Computed values

Q: What does PET-MAD-S 1.6 (machine-learned potential) give for AlNb6SiC4 (P-6m2, No. 187) ([11-20], [1-100] shear strain component = +1.5%)?
A: The strain energy is 0.868 meV atom⁻¹ and the shearing stress is 1.465 GPa.

Q: What does DFT-r2SCAN give for Ba2CaWO6 (I4/m) (-4.5% biaxial strain in the (110) plane, other dimensions held)?
A: The strain energy is 70.50 meV atom⁻¹ and the ⟨σ∥⟩ (tension positive) is -18.62 GPa.

Task: estimate the MACE-MPA-0 (machine-learned potential) result for Fe2PtPd (P4/mmm) (-3% biaxial strain in the (100) plane).
Answer: strain energy 18.76 meV atom⁻¹ and ⟨σ∥⟩ (tension positive) -7.623 GPa

Task: estimate the DFT-PBEsol result for calcite-type GaBO3 (R-3c) (+3% biaxial strain in the (0001) plane) (remark: doubtful).
Answer: strain energy 22.33 meV atom⁻¹

Q: What does DFT-r2SCAN give for Ti3SrBa2O9 (Pmm2, No. 25) (uniaxial strain ∥ [100]: +1%)?
A: The strain energy is 0.864 meV atom⁻¹ and the uniaxial stress (tension positive) is 2.357 GPa.

Task: estimate the optB88-vdW result for ZrMoP (P-62m) (-1.6% biaxial strain in the (0001) plane) (remark: doubtful: it includes the strain energy of another functional's geometry).
Answer: strain energy 29.89 meV atom⁻¹

Task: estimate the PET-OMAD-S+D3(BJ) (machine-learned potential) result for Sc4ZnCdO8 (F-43m, No. 216) ([110], [001] shear strain component = +3%).
Answer: strain energy 2.586 meV atom⁻¹ and shearing stress 2.282 GPa

Task: estimate the SevenNet-l3i5 (machine-learned potential) result for AlGa2InO6 (Cm, No. 8) (ε_biax = +0.8% in the (001) plane).
Answer: strain energy 1.080 meV atom⁻¹ and ⟨σ∥⟩ (tension positive) 1.870 GPa

Q: What does PET-OMat-S (machine-learned potential) give for cubic hafnium pyrovanadate (Pa-3, No. 205) (ε_biax = +1.6% in the (111) plane)?
A: The strain energy is 3.344 meV atom⁻¹ and the ⟨σ∥⟩ (tension positive) is 1.916 GPa.

Q: What does GFN1-xTB (tight binding) give for Ga2AlIn3N6 (P31m, No. 157) (uniaxial strain ∥ [0001]: -3%)?
A: The strain energy is 5.437 meV atom⁻¹ and the uniaxial stress (tension positive) is -3.819 GPa.

Task: estimate the CHGNet 0.3.0 (machine-learned potential) result for ZnMgSiO4 (C2/m, No. 12) (-3% strain along [010], no Poisson relaxation).
Answer: strain energy 4.857 meV atom⁻¹ and uniaxial stress (tension positive) -5.128 GPa

Q: What does DFT-PBEsol give for W2NbTa2C5 (R-3m, No. 166) (under biaxial strain of +3% in the (0001) plane, other dimensions fixed)?
A: The strain energy is 46.02 meV atom⁻¹ and the ⟨σ∥⟩ (tension positive) is 21.70 GPa.